DFT results

| compound | space group | theory | EFG Vzz (Hg) [×10²¹ V/m²] | EFG asymmetry parameter η at the Hg site | abs(CQ) for Hg [MHz] | highest ν_NQR(Hg) [MHz] |
|---|---|---|---|---|---|---|
| HgO12Pu3Tl2 | #2 | r2SCAN+U | -58.0 | 0.26 | 542 | 274 |